Computed values

* Hf on Si's site near the interface of monoclinic HfO2(001) on amorphous SiO2, 0.9 Å into the amorphous SiO2 from interface 2, at a site bonded to 4 O: HISS (remark: one site in one model; one charge is only metastable; the same calculation in HSE06 missed its lab check) trap energy above the monoclinic HfO2 valence band, -1/-2 transition 7.04 eV